DFT results

[DFT-HSE06] C5 N3 Zr8 (R-3m, no. 166): density of states within about 0.4 eV of the Fermi level = 0.186 states/eV per atom
[vdW-DF2] ordered In0.5Al0.5As0.25Sb0.75 (P1, no. 1), neutral As on the Sb site (As_Sb) (next to 3 Al and 1 In), 32-atom cell, from the pure elements (remark: doubtful: it includes the strain energy of another functional's geometry): formation energy = -0.8 eV
[DFT-PBEsol] K8 Na3 Tl13 (R-3m, no. 166), neutral Na on the Tl site (Na_Tl) (next to 4 K, 2 Na and 6 Tl), 24-atom cell, from the pure elements: formation energy = 0.5 eV
[DFT-PBEsol] Al3 O1 S2 Y9 (P-3m1, no. 164): transverse speed of sound in a polycrystal = 3.141 km/s, elastic Debye temperature = 360.2 K